Calculated properties

- reaction NH3* + F* → NH2* + HF* on Rh(111) precovered with 6.0 N per nm², slab area 1.01 × 10⁻¹⁴ cm² per cell: optB88-vdW//rev-vdW-DF2 (remark: the same calculation in rev-vdW-DF2 missed its lab check on clean surfaces' barriers; the layer has a lower arrangement that the search missed) energy of the transition state less that on the clean surface, both relative to the gas 0.21 eV